## trigonal Se (P3221), at 2 GPa
PBE+D3 results
theoretical band gap: 0.29 eV
lab value: Se (hexagonal, P3121) at ambient pressure: band gap 1.77 eV

## FeSb₃ (iron triantimonide) (Im3̄, No. 204)
PBEsol results
volume: 23.1 Å³ per atom

## Hf₃VAlSi₃ (Pm, No. 6)
PBEsol results
shortest distance from V to its first shell of neighbours: 2.540 Å
longest distance from V to its first shell of neighbours: 2.792 Å

## TaNbRu2 (P4mm)
PET-OMat-S (machine-learned potential) results
shear modulus (Hill average): 67.01 GPa
Young's modulus (Hill average): 182.4 GPa
elastic constant C11: 323.1 GPa
elastic constant C12: 141.5 GPa
elastic constant C13: 186.2 GPa
elastic constant C33: 300.0 GPa

## Si₅GeN₈ (Pm, No. 6)
PBEsol results
theoretical band gap: 3.93 eV

## AgI (F-43m)
PBE results
formation energy: -0.37 eV per atom
lab value: formation enthalpy -14.91 kcal/mol (zinc blende (γ))

## TaPd₃ (Pm3̄m, No. 221)
PET-OMat-S (machine-learned potential) results
longitudinal speed of sound in a polycrystal: 4.349 km/s
transverse speed of sound in a polycrystal: 1.717 km/s
elastic Debye temperature: 231.4 K

## α-hafnium
LDA results
remark: doubtful
mean Fermi velocity: 3.367 10⁵ m/s

## MoP (I41md)
PBE results
density of states within about 0.2 eV of the Fermi level: 0.599 states/eV per atom
mean Fermi velocity: 4.021 10⁵ m/s

## Bi₄PO₄Br (C2/m, No. 12)
PBE+D3(BJ) results
volume: 19.3 Å³ per atom

## Tm₂Pt₇Ni₂Ge₃ (C2/c, No. 15)
PBE results
formation energy: -0.71 eV per atom

## TiSSe, sheet
PBE results
lattice constant a: 3.477 Å
mean distance to the nearest neighbour: 2.469 Å
height between the outermost atoms: 2.961 Å
shortest distance from S to its first shell of neighbours: 2.411 Å
longest distance from S to its first shell of neighbours: 2.411 Å